Task: estimate the r²SCAN+rVV10 result for polar o-ZrO2 co-doped on the cation sublattice with Y (9.38%) and V (9.38%) (stress-free, one quasi-random Zr26Y3V3O64 cell, single domain, axis 1 the long one and 3 along the polarization as counted from fluorite) (remark: not checked against measurements; the polar phase is strongly distorted; uncertain, as one strain is very soft; functionals disagree widely).
Answer: piezoelectric strain constant d33 -59.7 pm/V

Q: What does r²SCAN give for polar o-Hf0.5Zr0.5O2 co-doped on the cation sublattice with Gd (3.12%) and Ta (3.12%) (stress-free, one quasi-random Hf15Zr15GdTaO64 cell, single domain, axis 1 the long one and 3 along the polarization as counted from fluorite) (remark: not checked against measurements)?
A: The piezoelectric strain constant d33 is -1.9 pm/V, the piezoelectric strain constant d31 is -4.4 pm/V, the piezoelectric strain constant d32 is -2.1 pm/V, the piezoelectric strain constant d15 is -3.7 pm/V, the piezoelectric strain constant d24 is 7.7 pm/V and the effective piezoelectric coefficient d33,f of a clamped film along c is -3.78 pm/V.

Task: estimate the HSE06 result for wurtzite Al0.67Sc0.33N doped with 2.08% La on the cation sites (stress-free, one quasi-random Al31Sc16LaN48 cell, single domain) (remark: the same calculation in r2SCAN+rVV10 missed its lab check).
Answer: piezoelectric strain constant d33 22.7 pm/V, piezoelectric strain constant d31 -8.2 pm/V, piezoelectric strain constant d15 -3.0 pm/V and effective piezoelectric coefficient d33,f of a clamped film along c 12.30 pm/V

Task: estimate the r²SCAN+rVV10 result for the polar Pca2₁ phase of HfO2 with 6.25 cat.% Sr and compensating vacancies on 3.12% of O sites (stress-free, one quasi-random Hf30Sr2O62 cell, single domain, axis 1 the long one and 3 along the polarization as counted from fluorite) (remark: not checked against measurements).
Answer: piezoelectric strain constant d33 -2.3 pm/V, piezoelectric strain constant d31 -1.7 pm/V, piezoelectric strain constant d32 -3.2 pm/V, piezoelectric strain constant d15 -3.5 pm/V, piezoelectric strain constant d24 5.0 pm/V and effective piezoelectric coefficient d33,f of a clamped film along c -3.87 pm/V

Q: What does r²SCAN+rVV10 give for wurtzite ZnO co-doped with Li (4.17% of cation sites) and Ga (4.17% of cation sites) (stress-free, one quasi-random Zn44Li2Ga2O48 cell, single domain) (remark: this method missed its lab check)?
A: The piezoelectric strain constant d33 is 12.7 pm/V, the piezoelectric strain constant d31 is -6.3 pm/V, the piezoelectric strain constant d15 is -14.0 pm/V and the effective piezoelectric coefficient d33,f of a clamped film along c is 6.19 pm/V.

Task: estimate the LDA result for wurtzite Al0.67Sc0.33N doped with 4.17% Y on the cation sites (stress-free, one quasi-random Al30Sc16Y2N48 cell, single domain) (remark: the same calculation in r2SCAN+rVV10 missed its lab check).
Answer: piezoelectric strain constant d33 39.5 pm/V, piezoelectric strain constant d31 -14.0 pm/V, piezoelectric strain constant d15 -2.6 pm/V and effective piezoelectric coefficient d33,f of a clamped film along c 17.09 pm/V

Q: What does HSE06 give for wurtzite Al0.83Sc0.17N doped with 8.33% Lu on the cation sites (stress-free, one quasi-random Al36Sc8Lu4N48 cell, single domain) (remark: the same calculation in r2SCAN+rVV10 missed its lab check)?
A: The piezoelectric strain constant d33 is 14.6 pm/V, the piezoelectric strain constant d31 is -5.5 pm/V, the piezoelectric strain constant d15 is -2.7 pm/V and the effective piezoelectric coefficient d33,f of a clamped film along c is 8.85 pm/V.

Task: estimate the r²SCAN result for wurtzite GaN co-doped with Zn (4.17% of cation sites) and Zr (4.17% of cation sites) (stress-free, one quasi-random Ga44Zn2Zr2N48 cell, single domain) (remark: the same calculation in r2SCAN+rVV10 missed its lab check).
Answer: piezoelectric strain constant d33 3.2 pm/V, piezoelectric strain constant d31 -1.6 pm/V, piezoelectric strain constant d15 -3.1 pm/V and effective piezoelectric coefficient d33,f of a clamped film along c 2.31 pm/V